Simulation summary

HSE06 hybrid DFT gives a ruthenium dopant on an iridium site (RuIr) in IrMgZn$_2$ in I4/mmm (substituted fraction x = 1/9) a density of states within about 0.4 eV of the Fermi energy of 0.297 states/eV per atom.
optB88-vdW predicts that a neutral palladium vacancy (VPd) (next to 2 Ca, 2 Nb and 8 Pd) in CaNbPd$_6$ in P4/mmm (32-atom host supercell, chemical potentials taken from the elemental phases) (remark: doubtful: it includes the strain energy of another functional's geometry) has a formation enthalpy of 1.7 eV.
DFT-LDA gives a freestanding sheet of AsSiTe$_2$Ti$_2$ in P$\bar{4}$m2 (1L nanosheet) a work function Φ of 4.9 eV.
vdW-DF3-opt1 gives the (100) surface of WPtNi2 in I-4m2 (7.3 Å film) a density of states within about 0.2 eV of the Fermi energy of 0.791 states/eV per atom.
In experiments on AsGa (F-43m), the ionisation energy is 5.54 eV ((100) face, average over various surface reconstructions). SCAN+rVV10 predicts that a (100) slab of AsGa in P4$_2$/mnm (6.9 Å thick film) has an IP of 5.3 eV.
HSE06 hybrid DFT predicts that a (11$\bar{2}$0) slab of CaSn$_2$Te$_3$ in P$\bar{3}$m1 (4.5 Å thick film) has a specific surface energy of 0.2 J m⁻².
N12 predicts that the (100) surface of MgHg2S3 in Cmc21 (18.4 Å film) has an electron affinity of 4.5 eV.
GGA-PBEsol gives La2FeGe4 in Amm2 a bulk elastic modulus of 78 GPa.
r2SCAN meta-GGA gives the (100) surface of Cs2OsCl5Br in I4mm (3.6 Å film) (remark: doubtful: the reference from which the result counts may be unsound) a specific surface energy of 0.1 J m⁻².
DFT-LDA gives an indium dopant on a zinc site (InZn) in ordered Cd$_{0.5}$Zn$_{0.5}$S in I$\bar{4}$m2 (substituted fraction x = 1/8) (remark: doubtful: it includes the strain energy of another functional's geometry) a substitution energy E$_{sub}$ of 1.2 eV.
GGA-PBEsol predicts that CaLa$_{13}$Zr$_2$ in P4/mmm (dopants on mutually distant sites) (remark: doubtful) has a pair association energy (negative favors association) of 0.046 eV.
vdW-DF-cx predicts that Au$_2$Cu$_4$PdSn$_5$ in P3m1 has a density of states within about 0.4 eV of the Fermi energy of 0.412 states/eV per atom.
r2SCAN meta-GGA predicts that a neutral germanium vacancy (VGe) in GeSiTi in Fdd2 (36-atom host supercell, chemical potentials taken from the elemental phases) has a formation enthalpy of 2.0 eV.
HSEsol+SOC gives a (010) slab of Cs$_3$F$_6$Ir in C2/m (9.6 Å thick film) a calculated minimum direct band gap of 2.913 eV.
r2SCAN+rVV10 gives Cd substituting for Nb (5-fold site) in gamma-Nb4N3 in I4/mmm (1 in 20) a density of states within about 0.4 eV of the Fermi energy of 0.378 states/eV per atom.
DFT-LDA gives HfS$_6$TiW in P312 a density of states within about 0.4 eV of the Fermi energy of 0.561 states/eV per atom and a largest local spin magnetic moment μ$_{spin}$ of 0.000 μB.
DFT-LDA gives a neutral beryllium vacancy (VBe) in BeCdSe$_2$ in I$\bar{4}$2d (supercell size: 32 atoms) a largest local spin magnetic moment μ$_{spin}$ of 0.003 μB.
HSE06 hybrid DFT gives Nb2SbO7F in Cmmm a hole effective mass m$_h$* harmonically averaged over directions of 2.060 m_0.
GGA-PBEsol gives H$_2$ILiSe in Pmma an a-axis length of 7.373 angstrom, a lattice parameter b of 4.241 angstrom and a cell parameter along the c axis of 6.453 angstrom.
PET-OMat-S (machine-learned potential) gives a neutral sodium vacancy (VNa) (9-fold site) in hexagonal Na$_3$P in P6$_3$/mmc (in the phosphorus-rich limit, using a cell of 24 atoms) a formation enthalpy of 0.7 eV.
GGA-PBEsol predicts that Pt5Zn4Ga in P4/mmm has a density of states within about 0.2 eV of the Fermi energy of 0.230 states/eV per atom.
HSE06 hybrid DFT gives GaRh$_2$Ta in P4/mmm a calculated band gap of 0.0 eV.
HSE06 hybrid DFT gives a cadmium dopant on a boron site (CdB) in B$_2$Ba$_2$MgO$_6$ in R$\bar{3}$m (substituted fraction x = 1/8) a calculated largest eigenvalue gap in the neighborhood of the Fermi level of 4.718 eV, a calculated E$_{gap}$ (HOMO-LUMO) of 0.000 eV, a net spin magnetic moment per cell of 1 μB and a largest local spin magnetic moment μ$_{spin}$ of 0.213 μB.
GGA-PBEsol predicts that a neutral oxygen vacancy (VO) in In$_2$NOY$_6$ in Fm$\bar{3}$m (40-atom host supercell, chemical potentials taken from the elemental phases) has a formation enthalpy of 6.8 eV.